DFT results

When rock-salt indium nitride (Fm3̄m, No. 225) (+1.5% uniaxial strain along [001]) is calculated with DFT (PBEsol), the lowest optical-branch frequency at the BZ center (negative for an imaginary mode) is 216.8 cm⁻¹. When cubic double perovskite barium yttrium tantalate is calculated with DFT (PBEsol), the lowest optical-branch frequency at the BZ center (negative for an imaginary mode) is -101.8 cm⁻¹, the ε_∞ (isotropic average) is 4.692, the long-wavelength index of refraction (isotropic average) is 2.166 and the birefringence Δn (n_e − n_o) is 0.000. We ran r2SCAN meta-GGA on tetragonal PbCdS₂ (P4̄m2, No. 115) and found that its lowest optical-branch frequency at the BZ center (negative for an imaginary mode) is 39.06 cm⁻¹. We ran PBE+D3(BJ) on monoclinic Al₄Te₂SeS (Cm, No. 8) and found that its lowest optical-branch frequency at the BZ center (negative for an imaginary mode) is 53.13 cm⁻¹.